Computed values

Within WC, an antimony substitutional on bismuth in tetragonal MgBi₂O₆ (P4₂/mnm) (1 in 8) is found to have a calculated gap between filled and empty levels of 0.046 eV.

Within DFT-r2SCAN, a neutral vacancy on the tin sublattice in tetragonal SnCr₂Te₄ (I4₁/amd) (28-atom cell) is found to have a calculated gap between filled and empty levels of 0.000 eV.

A neutral Rb vacancy in CsRbCa2Bi2 (P4mm) (24-atom cell) was studied in SOGGA11-X (remark: doubtful), where its calculated gap between filled and empty levels equals 1.709 eV.

A manganese substitutional on cobalt (next to 2 Si and 6 V) in rhombohedral VCoSi (R3̄m) (25% Mn) was studied in DFT-HSE06, where its calculated gap between filled and empty levels equals 0.000 eV.

Within MS0, orthorhombic ordered Cd₀.₅Hg₀.₅Se₀.₂₅Te₀.₇₅ (Pmm2) is found to have a calculated gap between filled and empty levels of 0.062 eV.

Within PBE0-1/3, a bromine substitutional on carbon in monoclinic AgNCO (P2₁/m) (1 in 8) is found to have a calculated gap between filled and empty levels of 2.831 eV, a net spin moment of the cell of 1 μB and a largest spin moment on one atom of 0.430 μB.

Within DFT (LDA), a neutral Tl-on-Os antisite in OsTlO3 (R-3) (40-atom cell) (remark: doubtful: the cells may be in different spin or electronic states, so their differences needn't come from the stated change) is found to have a calculated gap between filled and empty levels of 0.000 eV.

Within DFT-PBEsol, triclinic ordered Ta₀.₂₅Nb₀.₇₅As₀.₅P₀.₅ (P1) is found to have a calculated gap between filled and empty levels of 0.000 eV.

Within HSE06+D3(BJ), Zr3PTe14 (P1) (far pair) is found to have a calculated gap between filled and empty levels of 0.000 eV.

A neutral Sb-on-In antisite (site 3 of 6) in In2AsSb (Pm) (24-atom cell) was studied in DFT-r2SCAN, where its calculated gap between filled and empty levels equals 0.000 eV.

Within DSH, a neutral Ga vacancy in InGaAl2N4 (P-42c) (32-atom cell) is found to have a calculated gap between filled and empty levels of 0.000 eV, a net spin moment of the cell of 1 μB and a largest spin moment on one atom of 0.207 μB.

Within HISS, a molybdenum substitutional on zinc in 2H-ZnS (1 in 18) is found to have a calculated gap between filled and empty levels of 2.159 eV.